DFT results

We ran LDA on Ta6SnAu in Pm-3 and found that its density of states within about 0.4 eV of the Fermi level is 1.203 states/eV per atom.
When hexagonal Ti4GeN3 in No. 194 is calculated with PBEsol, the density of states within about 0.4 eV of the Fermi level is 0.452 states/eV per atom.
When cubic Ta-W-Cr compound TaWCr2 in No. 225 is calculated with LDA, the density of states within about 0.4 eV of the Fermi level is 0.620 states/eV per atom.
We ran r2SCAN on CaCu2Al in R-3m and found that its density of states within about 0.4 eV of the Fermi level is 0.404 states/eV per atom.
When monoclinic Ti-Nb-Al compound Ti2NbAl9 in No. 12 is calculated with PBEsol, the density of states within about 0.4 eV of the Fermi level is 0.358 states/eV per atom.
When Zr_Y in tetragonal Y-Ta-Pt compound Y2TaPt9 in No. 123 (1 out of 4) is calculated with r2SCAN, the density of states within about 0.4 eV of the Fermi level is 0.228 states/eV per atom.
When triclinic vanadium chromium sulfide (V2CrS6) in No. 2 is calculated with r2SCAN+D3(BJ), the density of states within about 0.4 eV of the Fermi level is 0.339 states/eV per atom, the spin polarisation near the Fermi level is 72.01 % and the largest spin moment on one atom is 2.585 μB.
When As substituting for Co in L12 TaCo3 in Pm-3m (1 in 24) is calculated with PBEsol, the density of states within about 0.4 eV of the Fermi level is 0.897 states/eV per atom.